DFT results

| Crystal | Symmetry | System | Method | Result |
|---|---|---|---|---|
| Hf2TeO6 | P21/c | - | r2SCAN+rVV10 | D_calc 8.64 g cm⁻³; E_hull (compound itself excluded from the hull) 36 meV per atom; atomization energy per atom 6.59 eV per atom |
| TiAu6 | Pnma, #62 | - | r2SCAN | net spin moment 0.0 Bohr magnetons per atom |
| CoInTeO5 | P2_1/c, #14 | - | r2SCAN+U+rVV10 | D_calc 5.90 g cm⁻³; E_hull (compound itself excluded from the hull) 114 meV per atom |
| Mn3Pd4In | Pmma, #51 | (2 1 0)-oriented surface | r2SCAN | E_vac − EF 4.2 eV |
| Ti6Ni5Ga | P-1, #2 | - | r2SCAN | formation energy from the elements -0.4 eV per atom |
| AgAuS | P2_1/m, #11 | - | HSE06 | calculated smallest direct band-gap energy Eg,dir 0.85 eV |
| NaHf2BO6 | P2_1/c, #14 | - | r2SCAN | D_calc 6.99 g cm⁻³; atomization energy per atom 6.92 eV per atom |
| Cu4FeTiO6 | P-1, #2 | - | r2SCAN+U | D_calc 5.36 g cm⁻³; E_hull (compound itself excluded from the hull) 15 meV per atom |